Relaxed structures from a DFT study of interstitial Cu at the Zn core of the 30° Shockley partial in ZnSe (F-43m)

They can include metastable forms and reference structures, such as a clean host or a free molecule. Learned potentials proposed many of the starting structures, and made any amorphous part.

The defect in the dipole's cell (CuSe288Zn288, charge -3), relaxed in r2SCAN:
577
Lattice="21.4935 -19.6491 0.9503 20.2659 19.6491 -1.1305 0 0 16.0278" pbc="T T T"
Zn 13.32 10.203 -0.481
Zn 27.247 10.218 -0.512
Se 13.34 12.667 -0.501
Se 27.232 12.657 -0.47
Se 22.662 6.124 -0.372
Zn 17.999 6.935 -0.369
Zn 24.973 6.942 -0.425
Se 17.978 9.394 -0.398
Se 24.935 9.391 -0.431
Zn 20.299 10.207 -0.384
Se 20.308 12.66 -0.353
Zn 15.664 13.493 -0.374
Zn 22.628 13.488 -0.376
Se 22.668 15.937 -0.298
Zn 18.041 16.776 -0.243
Se 32.089 -0.434 0.031
Zn 13.69 0.395 -0.042
Se 16.139 -3.701 0.142
Se 30.075 -3.701 0.142
Se 13.898 -6.991 0.349
Zn 30.133 -6.156 0.258
Zn 11.536 -2.875 0.296
Zn 32.395 -2.853 0.286
Se 11.616 -10.257 0.505
Zn 9.282 -6.169 0.561
Se 9.266 -3.748 0.627
Se 37.201 -3.699 0.692
Zn 4.725 -2.865 0.766
Se 4.829 -0.413 0.873
Se 39.645 -0.413 0.871
Zn 2.567 0.423 0.978
Zn 37.326 0.428 1.023
Zn 9.399 0.274 1.058
Se 37.567 2.876 1.172
Zn 5.133 3.673 1.207
Se 33.06 6.096 1.346
Se 9.822 2.762 1.366
Zn 33.063 3.617 1.364
Zn 7.522 6.901 1.384
Se 30.731 2.929 1.526
Se 12.164 6.061 1.513
Zn 28.427 6.974 1.477
Se 14.479 9.394 1.542
Se 28.403 9.416 1.484
Zn 26.086 13.488 1.547
Zn 12.173 3.551 1.577
Zn 26.188 3.68 1.642
Se 19.184 6.125 1.639
Se 26.128 6.131 1.577
Zn 14.474 6.915 1.587
Zn 21.499 6.934 1.635
Se 21.464 9.388 1.616
Zn 16.805 10.205 1.602
Zn 23.78 10.208 1.583
Se 16.826 12.665 1.627
Se 23.771 12.655 1.617
Se 23.889 2.85 1.705
Se 16.949 2.858 1.7
Zn 19.255 3.668 1.717
Zn 19.152 13.484 1.654
Se 19.207 15.937 1.737
Zn 21.533 16.773 1.717
Se 28.52 -0.446 1.792
Zn 24.006 0.398 1.83
Zn 30.726 0.522 1.757
Se 21.721 -0.429 1.879
Zn 17.137 0.404 1.891
Zn 21.893 -2.878 2.047
Se 14.87 -0.426 1.962
Se 24.272 -16.771 2.136
Se 19.59 -3.694 2.077
Se 26.526 -3.712 2.075
Zn 14.957 -2.873 2.135
Zn 28.833 -2.88 2.085
Zn 19.617 -15.957 2.198
Se 19.692 -13.5 2.249
Se 26.666 -13.509 2.226
Zn 22.01 -12.686 2.21
Se 22.019 -10.229 2.217
Zn 24.339 -9.424 2.216
Se 17.355 -6.965 2.236
Se 24.304 -6.969 2.165
Zn 26.625 -6.165 2.187
Zn 19.658 -6.143 2.172
Se 29.013 -10.268 2.288
Zn 17.383 -9.414 2.272
Se 31.326 -6.956 2.282
Se 12.691 -3.729 2.294
Se 33.664 -3.612 2.322
Zn 15.082 -12.693 2.355
Se 15.08 -10.245 2.363
Zn 31.331 -9.428 2.356
Zn 12.733 -6.153 2.352
Zn 33.64 -6.084 2.396
Zn 10.452 -9.421 2.511
Se 10.434 -6.989 2.548
Zn 8.13 -2.836 2.639
Zn 36.028 -2.786 2.683
Se 5.829 -3.727 2.751
Zn 40.885 0.417 2.837
Zn 6.03 0.365 2.882
Se 8.236 -0.475 2.986
Se 1.407 -0.418 2.964
Se 36.081 -0.361 2.99
Se 6.278 2.84 3.21
Zn 36.427 3.707 3.209
Zn 31.901 6.974 3.341
Se 34.155 2.858 3.402
Zn 8.673 3.516 3.382
Se 8.68 6.044 3.394
Se 11 9.399 3.43
Zn 29.607 3.76 3.549
Se 29.58 6.198 3.476
Zn 10.991 6.908 3.492
Zn 27.247 10.228 3.502
Zn 13.306 10.267 3.518
Se 27.233 12.665 3.538
Se 13.314 12.757 3.482
Se 13.431 2.809 3.619
Se 27.328 2.866 3.644
Se 15.684 6.124 3.597
Se 22.666 6.121 3.641
Zn 18.002 6.933 3.635
Zn 24.977 6.941 3.594
Se 17.984 9.393 3.605
Se 24.938 9.391 3.581
Zn 20.304 10.209 3.621
Zn 15.664 13.521 3.617
Zn 22.629 13.49 3.63
Se 20.436 2.855 3.734
Zn 15.725 3.655 3.678
Zn 22.742 3.667 3.716
Se 20.309 12.663 3.651
Se 22.666 15.94 3.708
Zn 18.055 16.777 3.744
Se 31.773 -0.385 3.765
Zn 27.384 0.413 3.776
Se 11.443 -0.514 3.864
Se 18.301 -0.416 3.914
Se 25.114 -0.441 3.855
Zn 20.59 0.403 3.887
Zn 13.648 0.332 3.968
Zn 23.114 -15.954 4.139
Se 16.132 -3.691 4.148
Se 23.063 -3.699 4.068
Se 29.999 -3.717 4.13
Zn 18.421 -2.866 4.074
Zn 25.377 -2.881 4.08
Zn 32.241 -2.782 4.082
Se 20.791 -16.776 4.174
Se 23.174 -13.495 4.207
Zn 25.503 -12.694 4.223
Se 25.508 -10.233 4.224
Zn 20.862 -9.41 4.223
Se 20.829 -6.958 4.18
Se 27.798 -6.981 4.208
Zn 16.189 -6.135 4.241
Zn 23.141 -6.149 4.166
Zn 18.546 -12.676 4.264
Se 18.55 -10.223 4.27
Zn 27.837 -9.44 4.272
Zn 30.113 -6.162 4.257
Zn 11.554 -2.85 4.334
Se 16.238 -13.489 4.35
Zn 13.922 -9.413 4.372
Se 13.897 -6.975 4.35
Zn 34.041 0.527 4.351
Se 11.616 -10.231 4.497
Zn 9.281 -6.151 4.57
Se 9.266 -3.736 4.624
Se 37.205 -3.677 4.658
Zn 4.724 -2.865 4.775
Se 39.766 -0.422 4.833
Se 4.824 -0.412 4.891
Zn 37.475 0.394 4.892
Zn 2.562 0.426 4.981
Se 37.626 2.867 5.148
Zn 5.123 3.686 5.198
Se 9.903 2.772 5.438
Zn 33.028 3.807 5.361
Se 33.048 6.239 5.356
Zn 7.522 6.933 5.363
Se 30.757 2.941 5.49
Se 12.184 6.11 5.515
Zn 28.431 6.988 5.498
Se 14.485 9.423 5.522
Se 28.404 9.427 5.499
Zn 12.206 3.625 5.572
Se 19.184 6.129 5.646
Se 26.137 6.128 5.594
Zn 14.494 6.946 5.58
Zn 21.5 6.939 5.644
Se 21.467 9.393 5.623
Zn 16.813 10.22 5.598
Zn 23.784 10.215 5.592
Se 16.825 12.679 5.617
Se 23.776 12.664 5.625
Zn 26.094 13.495 5.557
Se 16.945 2.862 5.704
Se 23.905 2.853 5.729
Zn 19.252 3.671 5.724
Zn 26.211 3.67 5.673
Zn 19.152 13.491 5.656
Se 19.204 15.944 5.74
Zn 21.529 16.779 5.722
Se 28.485 -0.421 5.766
Zn 10.275 0.279 5.771
Cu 32.873 -1.05 5.887
Se 21.749 -0.419 5.908
Zn 17.137 0.41 5.907
Zn 24.047 0.402 5.886
Se 14.872 -0.426 5.98
Zn 30.801 0.452 5.998
Se 24.266 -16.765 6.138
Se 19.598 -3.682 6.087
Se 26.578 -3.697 6.1
Zn 21.901 -2.868 6.062
Zn 28.892 -2.801 6.126
Zn 19.652 -15.945 6.188
Se 26.67 -13.494 6.227
Zn 22.029 -12.674 6.217
Se 22.034 -10.217 6.225
Zn 24.354 -9.41 6.227
Se 24.324 -6.955 6.177
Se 17.364 -6.947 6.242
Zn 19.667 -6.131 6.182
Zn 26.645 -6.144 6.209
Zn 14.967 -2.869 6.155
Se 19.714 -13.488 6.252
Se 29.023 -10.235 6.287
Zn 17.397 -9.393 6.279
Se 31.332 -6.9 6.288
Se 12.703 -3.738 6.312
Se 33.669 -3.389 6.343
Zn 15.1 -12.651 6.362
Se 15.092 -10.206 6.37
Zn 31.342 -9.389 6.367
Zn 12.738 -6.162 6.367
Zn 33.622 -5.99 6.386
Zn 10.455 -9.419 6.516
Se 10.436 -6.986 6.551
Zn 8.16 -2.868 6.659
Zn 36.093 -2.762 6.67
Se 5.842 -3.714 6.76
Zn 34.28 0.592 6.847
Se 8.219 -0.444 6.91
Zn 5.99 0.442 6.888
Zn 40.896 0.429 6.857
Se 1.416 -0.413 6.975
Se 36.545 -0.384 6.997
Se 6.286 2.886 7.206
Zn 36.516 3.746 7.163
Se 34.223 3.004 7.328
Zn 8.678 3.634 7.368
Se 8.674 6.116 7.387
Zn 31.89 7.017 7.373
Se 11.005 9.411 7.434
Se 13.314 12.76 7.449
Zn 29.668 3.759 7.512
Se 29.589 6.201 7.491
Zn 11.003 6.922 7.503
Zn 27.252 10.224 7.522
Zn 13.311 10.273 7.5
Se 13.441 2.841 7.622
Se 15.683 6.135 7.596
Zn 18.002 6.941 7.639
Zn 24.982 6.946 7.601
Se 17.98 9.4 7.606
Se 24.94 9.396 7.591
Zn 20.301 10.213 7.625
Se 27.234 12.664 7.551
Zn 15.664 13.511 7.617
Zn 22.627 13.493 7.636
Se 20.437 2.863 7.742
Se 27.38 2.854 7.66
Zn 15.743 3.67 7.687
Zn 22.744 3.674 7.725
Se 22.669 6.128 7.65
Se 20.306 12.666 7.655
Se 22.663 15.943 7.713
Zn 18.067 16.776 7.761
Se 11.45 -0.467 7.941
Se 18.311 -0.41 7.923
Se 25.211 -0.417 7.904
Zn 20.597 0.412 7.899
Zn 27.528 0.379 7.856
Zn 13.688 0.398 7.969
Se 23.089 -3.679 8.076
Se 30.237 -3.552 8.143
Zn 18.429 -2.859 8.083
Zn 25.407 -2.86 8.084
Se 20.802 -16.764 8.184
Zn 23.125 -15.943 8.15
Se 23.193 -13.481 8.215
Zn 25.523 -12.673 8.233
Se 25.539 -10.206 8.233
Zn 20.88 -9.391 8.23
Se 20.846 -6.939 8.188
Se 27.871 -6.921 8.217
Zn 16.197 -6.132 8.25
Zn 23.16 -6.129 8.173
Se 16.143 -3.69 8.159
Se 16.275 -13.455 8.346
Zn 18.578 -12.649 8.265
Se 18.569 -10.2 8.277
Zn 27.87 -9.396 8.285
Zn 30.185 -6.024 8.279
Zn 11.536 -2.871 8.31
Zn 13.929 -9.405 8.385
Se 13.905 -6.97 8.364
Zn 30.994 0.507 8.386
Se 11.614 -10.196 8.519
Zn 32.615 -2.729 8.503
Zn 9.285 -6.165 8.576
Se 9.266 -3.744 8.641
Se 37.225 -3.69 8.661
Zn 4.722 -2.862 8.779
Se 4.827 -0.41 8.885
Se 33.196 -0.376 8.926
Se 39.847 -0.429 8.895
Zn 2.565 0.429 8.993
Zn 37.592 0.444 9.017
Zn 9.39 0.276 9.068
Se 37.643 2.899 9.163
Zn 5.133 3.681 9.22
Zn 33.043 3.776 9.325
Se 9.818 2.763 9.377
Se 30.817 2.848 9.446
Se 33.062 6.215 9.354
Zn 7.525 6.916 9.399
Se 12.164 6.062 9.519
Zn 28.448 6.959 9.52
Se 14.474 9.401 9.514
Se 28.409 9.406 9.517
Zn 12.17 3.552 9.586
Zn 26.223 3.676 9.642
Se 26.14 6.131 9.602
Zn 14.472 6.922 9.581
Zn 21.496 6.943 9.647
Se 21.461 9.396 9.629
Zn 16.801 10.206 9.604
Zn 23.778 10.213 9.598
Se 16.82 12.666 9.621
Se 23.767 12.66 9.632
Zn 26.084 13.491 9.567
Se 16.945 2.864 9.711
Se 23.914 2.858 9.732
Zn 19.25 3.677 9.73
Se 19.18 6.133 9.651
Zn 19.148 13.482 9.665
Zn 21.536 16.772 9.736
Se 28.891 -0.339 9.786
Se 19.21 15.934 9.758
Se 21.764 -0.411 9.915
Zn 17.13 0.411 9.905
Zn 24.062 0.406 9.888
Se 14.866 -0.423 9.975
Se 19.605 -3.677 10.094
Se 26.65 -3.65 10.09
Zn 21.909 -2.861 10.064
Zn 28.973 -2.758 10.09
Se 24.271 -16.764 10.15
Zn 19.676 -15.932 10.206
Se 26.671 -13.498 10.24
Zn 22.043 -12.661 10.223
Se 22.05 -10.202 10.231
Zn 24.371 -9.388 10.23
Se 24.356 -6.929 10.18
Zn 19.671 -6.126 10.188
Zn 26.681 -6.106 10.204
Zn 14.955 -2.869 10.15
Se 19.728 -13.476 10.261
Se 29.02 -10.247 10.302
Zn 17.4 -9.392 10.285
Se 17.368 -6.945 10.252
Se 31.344 -6.925 10.296
Se 12.69 -3.725 10.309
Zn 15.109 -12.658 10.36
Se 15.097 -10.213 10.377
Zn 31.332 -9.4 10.373
Zn 12.734 -6.148 10.369
Zn 10.449 -9.41 10.54
Zn 33.682 -6.142 10.453
Se 33.76 -3.697 10.483
Se 10.433 -6.979 10.569
Zn 36.091 -2.859 10.683
Zn 8.128 -2.836 10.655
Se 5.824 -3.724 10.767
Zn 6.023 0.364 10.899
Zn 40.936 0.426 10.917
Zn 34.164 0.523 10.924
Se 8.231 -0.474 10.998
Se 1.446 -0.421 11.005
Se 36.406 -0.422 10.966
Se 6.271 2.839 11.223
Zn 36.499 3.727 11.174
Se 34.2 2.935 11.301
Zn 8.667 3.509 11.395
Se 8.675 6.037 11.405
Zn 31.895 6.977 11.373
Se 10.997 9.377 11.435
Zn 29.686 3.621 11.472
Se 29.615 6.098 11.493
Zn 10.986 6.892 11.502
Zn 13.321 10.192 11.528
Zn 27.248 10.222 11.524
Se 13.348 12.653 11.509
Se 13.426 2.807 11.629
Se 15.676 6.126 11.599
Zn 17.993 6.937 11.645
Zn 24.975 6.944 11.603
Se 17.973 9.397 11.615
Se 24.936 9.394 11.596
Zn 20.294 10.21 11.633
Se 27.232 12.659 11.556
Zn 15.671 13.477 11.635
Zn 22.623 13.49 11.645
Zn 27.612 0.408 11.729
Se 20.433 2.864 11.745
Se 27.374 2.854 11.653
Zn 15.718 3.657 11.686
Zn 22.739 3.678 11.719
Se 22.662 6.13 11.654
Se 20.301 12.664 11.667
Se 22.663 15.939 11.731
Zn 18.07 16.762 11.775
Se 11.438 -0.519 11.877
Se 18.298 -0.411 11.925
Se 25.284 -0.411 11.873
Zn 20.583 0.412 11.893
Zn 13.641 0.33 11.98
Se 23.102 -3.674 12.072
Zn 18.419 -2.861 12.085
Zn 25.422 -2.86 12.061
Se 20.806 -16.766 12.206
Zn 23.128 -15.945 12.163
Se 23.188 -13.483 12.225
Zn 25.516 -12.674 12.239
Se 25.532 -10.208 12.239
Zn 20.877 -9.395 12.233
Se 20.849 -6.941 12.191
Se 27.863 -6.927 12.222
Zn 23.164 -6.128 12.171
Se 16.131 -3.689 12.162
Se 30.209 -3.591 12.157
Zn 18.569 -12.662 12.271
Se 18.566 -10.21 12.282
Zn 27.861 -9.397 12.288
Zn 16.189 -6.133 12.255
Zn 30.186 -6.062 12.278
Se 16.262 -13.475 12.354
Zn 13.922 -9.416 12.388
Se 13.896 -6.977 12.366
Zn 11.552 -2.854 12.35
Se 11.613 -10.231 12.526
Zn 32.59 -2.845 12.461
Zn 9.278 -6.153 12.593
Se 9.263 -3.739 12.64
Se 37.233 -3.718 12.687
Se 32.874 -0.422 12.722
Zn 4.721 -2.866 12.793
Se 4.829 -0.415 12.918
Se 39.758 -0.431 12.895
Zn 2.567 0.422 13.028
Zn 37.476 0.409 13.002
Se 37.61 2.865 13.172
Zn 5.12 3.679 13.215
Zn 33.055 3.715 13.349
Se 9.9 2.765 13.45
Se 33.056 6.158 13.36
Zn 7.515 6.916 13.375
Se 30.785 2.835 13.543
Se 12.181 6.095 13.528
Zn 28.451 6.94 13.489
Se 28.409 9.388 13.508
Zn 12.203 3.614 13.586
Zn 26.208 3.673 13.648
Se 26.139 6.124 13.599
Zn 14.496 6.918 13.599
Se 14.49 9.386 13.55
Se 21.459 9.394 13.636
Zn 16.809 10.207 13.621
Zn 23.776 10.214 13.603
Se 16.826 12.666 13.649
Se 23.772 12.662 13.638
Zn 26.089 13.494 13.57
Se 16.937 2.864 13.714
Se 23.905 2.852 13.724
Zn 19.243 3.675 13.732
Se 19.174 6.131 13.657
Zn 21.49 6.941 13.654
Zn 19.15 13.484 13.68
Zn 21.527 16.774 13.747
Se 28.679 -0.437 13.828
Zn 10.274 0.274 13.786
Zn 24.06 0.401 13.836
Se 19.202 15.937 13.777
Se 21.761 -0.417 13.896
Zn 17.126 0.411 13.914
Se 14.864 -0.43 13.991
Zn 30.937 0.401 13.956
Se 19.598 -3.685 14.092
Se 26.59 -3.691 14.094
Zn 21.901 -2.867 14.056
Zn 28.919 -2.88 14.11
Se 24.263 -16.769 14.166
Zn 19.651 -15.951 14.219
Se 26.662 -13.503 14.243
Zn 22.024 -12.677 14.232
Se 22.032 -10.219 14.238
Zn 24.353 -9.41 14.237
Se 24.328 -6.953 14.186
Zn 19.664 -6.135 14.189
Zn 26.652 -6.147 14.207
Zn 14.962 -2.873 14.168
Se 19.707 -13.494 14.27
Se 29.011 -10.256 14.3
Zn 17.39 -9.405 14.289
Se 17.361 -6.957 14.253
Se 31.332 -6.958 14.304
Se 12.7 -3.746 14.326
Zn 15.097 -12.678 14.369
Se 15.086 -10.232 14.382
Zn 31.331 -9.431 14.373
Zn 12.734 -6.171 14.383
Zn 10.453 -9.435 14.545
Zn 33.671 -6.181 14.455
Se 33.731 -3.732 14.466
Se 10.433 -7.001 14.571
Zn 8.16 -2.871 14.675
Zn 36.064 -2.904 14.696
Se 5.842 -3.717 14.775
Zn 34.021 0.406 14.812
Se 8.224 -0.448 14.931
Zn 5.998 0.438 14.908
Zn 40.858 0.414 14.926
Se 36.267 -0.453 14.967
Se 1.386 -0.417 15.012
Se 6.287 2.88 15.221
Zn 36.46 3.689 15.186
Se 34.175 2.826 15.317
Zn 8.679 3.624 15.383
Se 8.669 6.102 15.4
Zn 31.911 6.944 15.393
Se 11.001 9.381 15.448
Zn 29.625 3.708 15.516
Se 29.594 6.15 15.501
Zn 11 6.9 15.517
Se 13.44 2.837 15.638
Se 15.681 6.129 15.624
Se 20.429 2.857 15.745
Se 27.34 2.853 15.663
Zn 15.743 3.664 15.706
Zn 22.734 3.671 15.721
Zn 27.453 0.402 15.777
Se 18.301 -0.418 15.925
Se 25.17 -0.437 15.869
Zn 20.585 0.406 15.884
Se 11.454 -0.471 15.956
Se 23.061 -3.696 16.076
Zn 18.424 -2.868 16.091
Zn 25.373 -2.884 16.067
Se 20.78 -16.779 16.219
Zn 23.107 -15.956 16.175
Se 23.173 -13.497 16.233
Zn 25.505 -12.698 16.248
Se 25.511 -10.236 16.247
Zn 20.858 -9.412 16.241
Se 20.827 -6.958 16.197
Se 27.814 -6.982 16.23
Zn 23.14 -6.148 16.178
Zn 18.543 -12.682 16.28
Se 18.547 -10.228 16.289
Zn 27.843 -9.447 16.298
Zn 16.19 -6.145 16.261
Se 16.236 -13.507 16.362
Zn 13.92 -9.429 16.398
